Computed values

Within HSE06 on r2SCAN geometries, an O atom (bonded to 2 In and 2 Zn; 3.20 Å from the defect) at interstitial H (charge +1; as a hydroxyl; nearest metals Ga at 2.4 Å, In at 2.6 Å, In at 2.8 Å, Zn at 2.9 Å and Ga at 3.1 Å) in InGaZnO$_{4}$ quenched into the amorphous state at 270 K ps⁻¹ (remark: such values missed their lab check; a learned potential made the glass) is found to have a nuclear quadrupole coupling constant C_Q of ¹⁷O of -2.41 MHz.